Calculated properties

With G0W0@r2SCAN (with r2SCAN's spin-orbit coupling added), we obtain for wurtzite BeTe a smallest direct bandgap in single-shot GW (G₀W₀) with spin–orbit effects of 3.77 eV and a computed minimum direct gap minus fundamental gap from G0W0 with spin-orbit coupling of 0.66 eV.

Calculations on SrHf(BO3)2 in R-3 with G0W0@r2SCAN (with r2SCAN's spin-orbit coupling added) yield a smallest direct bandgap in single-shot GW (G₀W₀) with spin–orbit effects of 8.27 eV and a computed minimum direct gap minus fundamental gap from G0W0 with spin-orbit coupling of 0.10 eV.

Calculations on Zn5BeSe4Br4 in Cmm2 with G0W0@r2SCAN (with r2SCAN's spin-orbit coupling added) yield a smallest direct bandgap in single-shot GW (G₀W₀) with spin–orbit effects of 3.92 eV and a computed minimum direct gap minus fundamental gap from G0W0 with spin-orbit coupling of 0.00 eV.

With G0W0@r2SCAN, we obtain for MgAl2S4 in Fd-3m a smallest direct bandgap in single-shot GW (G₀W₀) with spin–orbit effects of 4.31 eV and a computed minimum direct gap minus fundamental gap from G0W0 with spin-orbit coupling of 0.06 eV.

Calculations on Sr3PbSeS3 in P4/mmm with G0W0@r2SCAN (with r2SCAN's spin-orbit coupling added) yield a smallest direct bandgap in single-shot GW (G₀W₀) with spin–orbit effects of 1.20 eV and a computed minimum direct gap minus fundamental gap from G0W0 with spin-orbit coupling of 0.00 eV.

With G0W0@r2SCAN (with r2SCAN's spin-orbit coupling added), we obtain for ZnAlBiTe in P3m1 a smallest direct bandgap in single-shot GW (G₀W₀) with spin–orbit effects of 0.66 eV and a computed minimum direct gap minus fundamental gap from G0W0 with spin-orbit coupling of 0.00 eV.

With G0W0@r2SCAN (with r2SCAN's spin-orbit coupling added), we obtain for CsAlTiO4 in F-43m a smallest direct bandgap in single-shot GW (G₀W₀) with spin–orbit effects of 6.94 eV and a computed minimum direct gap minus fundamental gap from G0W0 with spin-orbit coupling of 0.00 eV.

Calculations on MgIn3Sb3Te in R3m with G0W0@r2SCAN (with r2SCAN's spin-orbit coupling added) yield a smallest direct bandgap in single-shot GW (G₀W₀) with spin–orbit effects of 0.78 eV and a computed minimum direct gap minus fundamental gap from G0W0 with spin-orbit coupling of 0.00 eV.